DFT results

TlPb₂BrCl₄ (C2/m, no. 12) by r2SCAN+rVV10 => average atomic basin volume of thallium from Bader analysis 31.3 Å3, average atomic basin volume of lead from Bader analysis 23.3 Å3, average atomic basin volume of bromine from Bader analysis 39.1 Å3, average atomic basin volume of chlorine from Bader analysis 27.9 Å3
RbCr₃Se₃ (P6₃/m, no. 176) by DFT (r2SCAN) => average atomic basin volume of rubidium from Bader analysis 28.5 Å3, average atomic basin volume of chromium from Bader analysis 13.4 Å3, average atomic basin volume of selenium from Bader analysis 34.0 Å3
CoIn3 (P42/mnm) by DFT (r2SCAN) => average atomic basin volume of cobalt from Bader analysis 14.5 Å3, average atomic basin volume of indium from Bader analysis 22.5 Å3
Cs₃LiTh₃Te₈ (R-3m, no. 166) by r2SCAN+rVV10 => average atomic basin volume of cesium from Bader analysis 41.1 Å3, average atomic basin volume of lithium from Bader analysis 4.7 Å3, average atomic basin volume of thorium from Bader analysis 24.1 Å3, average atomic basin volume of tellurium from Bader analysis 52.0 Å3
BaZn(CN2)2 (Pbca) by DFT (r2SCAN) => average atomic basin volume of barium from Bader analysis 25.4 Å3, average atomic basin volume of zinc from Bader analysis 11.5 Å3, average atomic basin volume of carbon from Bader analysis 7.0 Å3, average atomic basin volume of nitrogen from Bader analysis 17.8 Å3
Ti3ZnGa2 (P4/mmm) by DFT (r2SCAN) => average atomic basin volume of titanium from Bader analysis 12.0 Å3, average atomic basin volume of zinc from Bader analysis 18.4 Å3, average atomic basin volume of gallium from Bader analysis 19.2 Å3
FePd3Pt2 (P21/m) by DFT (r2SCAN) => average atomic basin volume of iron from Bader analysis 10.2 Å3, average atomic basin volume of palladium from Bader analysis 14.8 Å3, average atomic basin volume of platinum from Bader analysis 16.8 Å3
LaSc5Sb6 (C2/m) by r2SCAN+rVV10 => average atomic basin volume of lanthanum from Bader analysis 22.5 Å3, average atomic basin volume of scandium from Bader analysis 12.5 Å3, average atomic basin volume of antimony from Bader analysis 39.3 Å3
Bi₂P₄O₁₃ (C2/c, no. 15) by DFT (r2SCAN) => average atomic basin volume of bismuth from Bader analysis 17.8 Å3, average atomic basin volume of phosphorus from Bader analysis 2.8 Å3, average atomic basin volume of oxygen from Bader analysis 15.6 Å3
GdAg₃Br₆ (C2, no. 5) by r2SCAN+rVV10 => average atomic basin volume of silver from Bader analysis 19.7 Å3, average atomic basin volume of gadolinium from Bader analysis 16.9 Å3, average atomic basin volume of bromine from Bader analysis 33.6 Å3
La₂RuZn₂ (C2/m, no. 12) by DFT (r2SCAN) => average atomic basin volume of lanthanum from Bader analysis 25.0 Å3, average atomic basin volume of ruthenium from Bader analysis 23.4 Å3, average atomic basin volume of zinc from Bader analysis 22.3 Å3
C₆H₄Cl₂O₂ (P2₁/c, no. 14) by r2SCAN+rVV10 => average atomic basin volume of carbon from Bader analysis 9.2 Å3, average atomic basin volume of hydrogen from Bader analysis 4.3 Å3, average atomic basin volume of oxygen from Bader analysis 16.1 Å3, average atomic basin volume of chlorine from Bader analysis 28.6 Å3
TlCaHgBr₅ (C2/c, no. 15) by r2SCAN+rVV10 => average atomic basin volume of thallium from Bader analysis 33.6 Å3, average atomic basin volume of calcium from Bader analysis 13.8 Å3, average atomic basin volume of mercury from Bader analysis 26.3 Å3, average atomic basin volume of bromine from Bader analysis 39.7 Å3
Rh₃ZnIn₂ (P4/mmm, no. 123) by DFT (r2SCAN) => average atomic basin volume of rhodium from Bader analysis 17.4 Å3, average atomic basin volume of zinc from Bader analysis 11.1 Å3, average atomic basin volume of indium from Bader analysis 14.4 Å3
Mg₄Pd₁₅Sn (P4/mmm, no. 123) by DFT (r2SCAN) => average atomic basin volume of magnesium from Bader analysis 5.4 Å3, average atomic basin volume of palladium from Bader analysis 18.0 Å3, average atomic basin volume of tin from Bader analysis 15.2 Å3
chalcopyrite AGSe by DFT (r2SCAN) => average atomic basin volume of silver from Bader analysis 23.5 Å3, average atomic basin volume of gallium from Bader analysis 14.8 Å3, average atomic basin volume of selenium from Bader analysis 30.6 Å3
LaMg₆Zn₂ (P4/mmm, no. 123) by DFT (r2SCAN) => average atomic basin volume of lanthanum from Bader analysis 26.5 Å3, average atomic basin volume of magnesium from Bader analysis 17.0 Å3, average atomic basin volume of zinc from Bader analysis 37.6 Å3
VCr3Ga2C2 (P3m1) by DFT (r2SCAN) => average atomic basin volume of vanadium from Bader analysis 9.4 Å3, average atomic basin volume of chromium from Bader analysis 9.7 Å3, average atomic basin volume of gallium from Bader analysis 16.7 Å3, average atomic basin volume of carbon from Bader analysis 9.9 Å3
Zr₄IrCu₃ (R-3m, no. 166) by DFT (r2SCAN) => average atomic basin volume of zirconium from Bader analysis 14.7 Å3, average atomic basin volume of iridium from Bader analysis 26.7 Å3, average atomic basin volume of copper from Bader analysis 18.0 Å3
ScAlV₂O₆ (P1, no. 1) by r2SCAN+U => average atomic basin volume of scandium from Bader analysis 8.3 Å3, average atomic basin volume of aluminum from Bader analysis 3.3 Å3, average atomic basin volume of vanadium from Bader analysis 8.0 Å3, average atomic basin volume of oxygen from Bader analysis 12.3 Å3
Cu₃Co₃Te₂O₁₆ (P1, no. 1) by r2SCAN+U => average atomic basin volume of copper from Bader analysis 7.9 Å3, average atomic basin volume of cobalt from Bader analysis 6.9 Å3, average atomic basin volume of tellurium from Bader analysis 9.0 Å3, average atomic basin volume of oxygen from Bader analysis 12.2 Å3
Mg₄Ni₅Sb₄ (R3m, no. 160) by DFT (r2SCAN) => average atomic basin volume of magnesium from Bader analysis 5.8 Å3, average atomic basin volume of nickel from Bader analysis 17.1 Å3, average atomic basin volume of antimony from Bader analysis 28.3 Å3
YFe2O4 (P-1) by r2SCAN+U => average atomic basin volume of yttrium from Bader analysis 12.3 Å3, average atomic basin volume of iron from Bader analysis 9.9 Å3, average atomic basin volume of oxygen from Bader analysis 14.1 Å3
Zr₇O₈N₄ (P1, no. 1) by DFT (r2SCAN) => average atomic basin volume of zirconium from Bader analysis 10.5 Å3, average atomic basin volume of oxygen from Bader analysis 12.8 Å3, average atomic basin volume of nitrogen from Bader analysis 14.3 Å3
NbSeS (P63mc) by r2SCAN+rVV10 => average atomic basin volume of niobium from Bader analysis 13.2 Å3, average atomic basin volume of selenium from Bader analysis 25.7 Å3, average atomic basin volume of sulfur from Bader analysis 23.7 Å3
KTlRuBr₆ (P-31c, no. 163) by r2SCAN+rVV10 => average atomic basin volume of potassium from Bader analysis 21.7 Å3, average atomic basin volume of thallium from Bader analysis 23.0 Å3, average atomic basin volume of ruthenium from Bader analysis 14.9 Å3, average atomic basin volume of bromine from Bader analysis 37.3 Å3
La₂Ni₄Ge₃P (P-4m2, no. 115) by DFT (r2SCAN) => average atomic basin volume of lanthanum from Bader analysis 20.2 Å3, average atomic basin volume of nickel from Bader analysis 14.0 Å3, average atomic basin volume of germanium from Bader analysis 17.8 Å3, average atomic basin volume of phosphorus from Bader analysis 17.4 Å3
CaSnGeO₅ (C2/c, no. 15) by DFT (r2SCAN) => average atomic basin volume of calcium from Bader analysis 12.3 Å3, average atomic basin volume of tin from Bader analysis 9.7 Å3, average atomic basin volume of germanium from Bader analysis 7.8 Å3, average atomic basin volume of oxygen from Bader analysis 14.6 Å3
Rb₂Al₂O(PO₄)₂ (P-1, no. 2) by DFT (r2SCAN) => average atomic basin volume of rubidium from Bader analysis 27.7 Å3, average atomic basin volume of aluminum from Bader analysis 3.5 Å3, average atomic basin volume of phosphorus from Bader analysis 2.8 Å3, average atomic basin volume of oxygen from Bader analysis 18.2 Å3
Ti₃SnN₂ (P6₃/mmc, no. 194) by DFT (r2SCAN) => average atomic basin volume of titanium from Bader analysis 9.3 Å3, average atomic basin volume of tin from Bader analysis 24.5 Å3, average atomic basin volume of nitrogen from Bader analysis 11.7 Å3
Zr₂NiPt (P2₁/m, no. 11) by DFT (r2SCAN) => average atomic basin volume of zirconium from Bader analysis 14.0 Å3, average atomic basin volume of nickel from Bader analysis 18.1 Å3, average atomic basin volume of platinum from Bader analysis 25.6 Å3
C₁₃H₁₆BNO₂ (C2/c, no. 15) by r2SCAN+rVV10 => average atomic basin volume of carbon from Bader analysis 10.6 Å3, average atomic basin volume of hydrogen from Bader analysis 6.9 Å3, average atomic basin volume of boron from Bader analysis 2.2 Å3, average atomic basin volume of oxygen from Bader analysis 15.1 Å3, average atomic basin volume of nitrogen from Bader analysis 19.1 Å3